Calculated properties

* initially clean Si(100)-p(2×2) buckled-dimer surface with Cl at a coverage of 10.2 × 10¹⁴ cm⁻², one impact of a neutral 35 eV Ar atom, incident along the surface normal, on a trajectory passing 1.55 Å from the Cl atom 0.7 Å below the top and 1.81 Å from the Cl atom 1.9 Å below the top, substrate at 0 K, depth measured down from the topmost host atom, negative above it: r2SCAN molecular dynamics (remark: one trajectory, not a mean) kinetic energy of the projectile (at 33.6 fs) 19.75 eV, kinetic energy of the projectile (at 36.3 fs) 17.75 eV, kinetic energy of the projectile (at 79.3 fs) 12.64 eV, kinetic energy of the projectile (at 270.3 fs) 0.30 eV, kinetic energy of the projectile (at 495.3 fs) 1.18 eV, kinetic energy of the projectile (at 648.3 fs) 1.29 eV
* fluorinated (-111) facet of m-HfO2 carrying 18.3 F per nm², one impact of a neutral 50 eV Ar atom, incidence angle 75° to the normal, impact parameters 0.66 Å (F, 1.8 Å above the top) and 1.29 Å (F, 1.0 Å above the top), 0 K, depth zero at the highest host atom, positive inward, negative outward: r2SCAN molecular dynamics (remark: one trajectory, not a mean) kinetic energy of the projectile (at 99.2 fs) 29.74 eV